Calculated properties

Q: What does optB88-vdW//r2SCAN+rVV10 give for HfCl4 adsorbed on a full inhibitor layer of pivalic acid (bound by tBuCOOH + NH2* → C5H9O2* + NH3; 3.4 per nm²) on amorphous Si3N4 with 4.3 NH2 and 4.3 NH per nm² (1.16 nm² cell) (remark: not checked against measurements; one patch of a glass that a learned potential made; the slab has a lower form)?
A: The non-dissociative adsorption energy (negative if bound) is -0.51 eV.

Task: estimate the HSE06-D3(BJ)//r2SCAN+rVV10 result for tetrakis(dimethylamido)hafnium adsorbed on a full inhibitor layer of butylamine (bound by BuNH2 + OH* → C4H10N* + H2O; 4.2 per nm²), less one molecule per cell, on amorphous HfO2 with 6.7 OH per nm² (1.19 nm² cell) (remark: not checked against measurements; one patch of a glass that a learned potential made; the adsorbed precursor has a lower state, perhaps behind a barrier).
Answer: non-dissociative adsorption energy (negative if bound) -0.91 eV

Task: estimate the r2SCAN+rVV10 result for tricarbonyl(trimethylenemethane)ruthenium adsorbed on a full inhibitor layer of pivalic acid (bound by tBuCOOH + OH* → C5H9O2* + H2O; 2.8 per nm²), less one molecule per cell, on amorphous SiO2 with 4.1 OH per nm² (1.45 nm² cell) (remark: not checked against measurements; one patch of a glass that a learned potential made; the slab has a lower form).
Answer: non-dissociative adsorption energy (negative if bound) -0.72 eV

Task: estimate the rev-vdW-DF2//r2SCAN+rVV10 result for bis(ethylcyclopentadienyl)ruthenium adsorbed on a full inhibitor layer of butanethiol (bound by BuSH + OH* → C4H9S* + H2O; 3.0 per nm²), less one molecule per cell, on hydroxylated m-ZrO2(-111) with 4.5 bridging OH/nm² (1.33 nm² supercell) (remark: not checked against measurements; includes a rearrangement of the surface).
Answer: non-dissociative adsorption energy (negative if bound) -0.96 eV

Task: estimate the rev-vdW-DF2//r2SCAN+rVV10 result for HfCl4 adsorbed on a full inhibitor layer of isopropanol (bound by iPrOH → C3H7O* + ½ H2; 4.0 per nm²), less one molecule per cell, on bare W(110) surface (1.48 nm² supercell) (remark: not checked against measurements).
Answer: non-dissociative adsorption energy (negative if bound) -0.31 eV

Q: What does rev-vdW-DF2//r2SCAN+rVV10 give for RuO4 adsorbed on a full inhibitor layer of benzotriazole (bound by benzotriazole → C6H5N3*; 1.9 per nm²), less one molecule per cell, on bare Ru(0001) surface (1.57 nm² supercell) (remark: not checked against measurements; its electronic state is in doubt)?
A: The non-dissociative adsorption energy (negative if bound) is -3.89 eV.

Q: What does HSE06-D3(BJ)//r2SCAN+rVV10 give for tetrakis(dimethylamido)hafnium adsorbed on a full inhibitor layer of (dimethylamino)trimethylsilane (bound by SiMe3(NMe2) + H* → SiC3H9* + C2H7N; 2.7 per nm²) on non-crystalline Al2O3 with 7.2 surface OH groups per square nanometer (1.11 nm² supercell) (remark: not checked against measurements; one patch of a glass that a learned potential made; the slab has a lower form)?
A: The non-dissociative adsorption energy (negative if bound) is -0.86 eV.

Task: estimate the HSE06-D3(BJ)//r2SCAN+rVV10 result for MoOCl4 adsorbed on native oxide of molybdenum, modeled as amorphous MoO3 with 4.1 OH per nm² (1.46 nm² supercell) (remark: not checked against measurements; one patch of a glass that a learned potential made).
Answer: non-dissociative adsorption energy (negative if bound) -0.98 eV

Task: estimate the rev-vdW-DF2//r2SCAN+rVV10 result for bis(ethylcyclopentadienyl)ruthenium adsorbed on a full inhibitor layer of benzotriazole (bound by benzotriazole → C6H4N3* + ½ H2; 4.7 per nm²) on bare Cu(111) surface (1.48 nm² supercell) (remark: not checked against measurements).
Answer: non-dissociative adsorption energy (negative if bound) -0.53 eV

Task: estimate the r2SCAN+rVV10 result for HfCl4 adsorbed on a full inhibitor layer of aniline (bound by aniline → aniline*; 1.8 per nm²) on bare Pt(111) (1.67 nm² cell) (remark: not checked against measurements; it binds more strongly between the inhibitors).
Answer: non-dissociative adsorption energy (negative if bound) -1.30 eV

Q: What does rev-vdW-DF2//r2SCAN+rVV10 give for tricarbonyl(cycloheptatriene)molybdenum adsorbed on a full inhibitor layer of butanal (bound by butanal → C4H7O* + ½ H2; 5.6 per nm²) on clean TiN(100) (1.78 nm² supercell) (remark: not checked against measurements; its electronic state is in doubt)?
A: The non-dissociative adsorption energy (negative if bound) is -0.53 eV.

Q: What does r2SCAN+rVV10 give for MoOCl4 adsorbed on a full inhibitor layer of ethanol (bound by EtOH → C2H5O* + ½ H2; 5.9 per nm²) on bare Mo(110) (1.54 nm² cell) (remark: not checked against measurements; the adsorbed precursor is ionized, so this holds only at about one per cell)?
A: The non-dissociative adsorption energy (negative if bound) is -2.88 eV.

Task: estimate the rev-vdW-DF2//r2SCAN+rVV10 result for PCl3 adsorbed on Si(100)-(2×1):Cl with one Cl per dimer atom (1.18 nm² supercell) (remark: not checked against measurements).
Answer: non-dissociative adsorption energy (negative if bound) -0.27 eV

Task: estimate the optB88-vdW//r2SCAN+rVV10 result for bis(ethylcyclopentadienyl)ruthenium adsorbed on a full inhibitor layer of 3-hexyne (bound by hexyne → C6H9* + ½ H2; 3.4 per nm²), less one molecule per cell, on bare Co(0001) surface (1.47 nm² supercell) (remark: not checked against measurements).
Answer: non-dissociative adsorption energy (negative if bound) -1.00 eV